Simulation summary

- rhombohedral AlCo₆ in R-3: DFT (r2SCAN) magnetic moment 1.6 Bohr magnetons per atom
- tetragonal Mn₂ThSi₂ in I4/mmm, parallel spins: HSEsol magnetic moment 1.4 Bohr magnetons per atom
- Ti2ScN in R-3m: N12 near-Fermi-level density of states (DOS, window half-width ≈ 0.2 eV) 1.186 states/eV per atom, Fermi-surface average of vF 1.733 10⁵ m/s
- trigonal Co₃MnSc₂ in P-3m1, with the lattice vectors of Sc₂MnRh₃: DFT (r2SCAN) magnetic moment 0.9 Bohr magnetons per atom
- tetragonal InAgSb in I4mm: DFT (PBEsol) E_f 0.1 eV per atom
- Al5GaN5As in P1, +2.4% biaxial strain in the (001) plane, other dimensions held: r²SCAN+D3(BJ)-ATM theoretical minimum direct band gap 1.324 eV
- tetragonal RuNb₃ in P4/mmm: DFT (PBEsol) mean atomic volume 16 Å³ per atom
- Nb2Ti3V4 in P-3m1, -1% biaxial strain in the (0001) plane: AM05 near-Fermi-level density of states (DOS, window half-width ≈ 0.2 eV) 1.339 states/eV per atom